First-principles data

With HSE06, we obtain for the Zr–Si complex (Zr_Al–Si_Al) in alpha-Al2O3 in R-3c, rhombohedral (charge +1, spin 1/2, about C1 symmetry, nucleus: Al with 6 O at 1.84 to 1.98 Å, 3.66 Å from the atom with the most spin) (remark: this charge is never the stable one; the sign means little, as η is near 1) an e²qQ/h of ²⁷Al of -2.60 MHz and a η_EFG of 0.92.
Calculations on the O–Mg complex (O_N–Mg_Al) in wurtzite AlN in P63mc, hexagonal (charge +1, spin 1/2, about Cs symmetry, nucleus: Al with 4 N at 1.87 to 1.91 Å, 1.91 Å from the atom with the most spin) with r²SCAN on HSE06 geometries yield an e²qQ/h of ²⁷Al of 4.28 MHz and a ∫(ρ↑ − ρ↓) dV over the atom's Voronoi cell of -0.001 electrons.